DFT results

monoclinic gallia, O-site C complexed with O-site C (C(O)–C(O)), charge +1, at a 3-fold site of O, Ci symmetry, local vibrational mode: the only one, mainly a stretch of C-C by r²SCAN -> fractional contribution of one of the defect's two carbon atoms to the kinetic energy of the mode 0.50, fractional contribution to the mode's kinetic energy from the defect's other carbon atom 0.50
bixbyite yttrium(III) oxide, O-site N complexed with Y-site Si (N(O)–Si(Y)), charge +2, C1 symmetry, local vibrational mode: the highest of 5, shared by the defect's Si and N by r²SCAN -> fraction of the mode's kinetic energy localized on the defect's N atom 0.60, fraction of the mode's kinetic energy localized on the defect's Si atom 0.33, squared amplitude of the normalised mass-weighted eigenvector on one O atom at a distance of 1.67 Å from the defect Si 0.04, vibration angle of the defect's N atom from a ⟨110⟩ direction 17 deg
diamond-cubic germanium, F interstitial complexed with an O interstitial (F(i)–O(i)), at the measured lattice, charge -1, Cs symmetry, local vibrational mode: the 2nd highest of 2 by r²SCAN (remark: the cell may be too small) -> fraction of the mode's kinetic energy localized on the defect's O atom 0.69, mode KE fraction on one Ge at 1.78 Å from defect O (higher of 2 values) 0.15, lesser of the fractional contributions to the mode kinetic energy from the 2 Ge neighbours 1.78 Å away from the O of the defect 0.14, vibration angle of the defect's O atom from a ⟨111⟩ direction 16 deg
bixbyite indium sesquioxide (Ia-3), In-site Hf complexed with interstitial O (Hf(In)–O(i)), charge -1, C1 symmetry, local vibrational mode: the 3rd highest of 5, mostly of atoms other than the defect's O by r²SCAN (remark: may lie within the host's longitudinal optical band) -> modal KE fraction (O neighbor, 2.46 Å from defect O) 0.33, modal KE fraction (O neighbor, 2.55 Å from defect O) 0.22, fraction of the mode's kinetic energy localized on the defect's O atom 0.09, fractional contribution to the mode kinetic energy from an O atom in the neighbourhood of the defect 0.06, modal KE fraction (O neighbor, 2.58 Å from defect O) 0.04, modal KE fraction (O neighbor, 2.66 Å from defect O) 0.02
zinc-blende ZnS, H interstitial (H(i)), charge -1, C2v symmetry, local vibrational mode: the 3rd highest of 3, a bend or wag of H across its bonds to Zn and Zn by r²SCAN -> fraction of the mode's kinetic energy localized on the defect's H atom 0.96, vibration angle of the defect's H atom from a ⟨110⟩ direction 0 deg
antiferrodistortive strontium titanium oxide, O vacancy complexed with a H interstitial (V(O)–H(i)), charge +1, Cs but nearly C2v symmetry, local vibrational mode: the 3rd highest of 3, a bend or wag of H across its bonds to Ti and Ti by r²SCAN (remark: the perfect host has unstable modes in r2SCAN; the H fills the vacancy; may lie within the host's longitudinal optical band) -> fraction of the mode's kinetic energy localized on the defect's H atom 0.93, angle between the c axis and the displacement of the defect H atom 79 deg
cubic diamond (carbon), Ge substitutional complexed with interstitial C (Ge(C)–C(i)), charge +1, C1 but nearly Cs symmetry, local vibrational mode: the highest of 3 found about its light atoms, mainly a stretch of C-C by r²SCAN -> fraction of the mode's kinetic energy localized on the defect's C atom 0.51, squared amplitude of the mode's normalized mass-weighted eigenvector on one C atom 1.30 Å from the defect's C 0.43, squared amplitude of the mode's normalized mass-weighted eigenvector on one C atom 1.35 Å from the defect's C 0.05, vibration angle of the defect's C atom from a ⟨100⟩ direction 25 deg
tetragonal stannous oxide, O-site N complexed with an O vacancy (N(O)–V(O)), charge +1, C1 symmetry, local vibrational mode: the only one by r²SCAN -> fraction of the mode's kinetic energy localized on the defect's N atom 0.72, fraction of the mode's kinetic energy on a nearby O atom (larger contribution of 2 such atoms) 0.09, fraction of the mode's kinetic energy on a nearby O atom (smaller contribution of 2 such atoms) 0.07, angle between the c axis and the displacement of the defect N atom 62 deg